Simulation summary

1. Cd4SnS3Te2 in I4mm: SevenNet-l3i5 (machine-learned potential) (remark: doubtful: it relaxed to a cell whose proportions differ from the given one's by over 8%; without LO-TO splitting) top optical phonon 260 cm⁻¹
2. ordered Hf0.5Zr0.5Se2 in I-4m2, No. 119, +3% uniaxial strain along [001], other dimensions held: GGA-PBEsol (remark: without LO-TO splitting) top optical phonon 205 cm⁻¹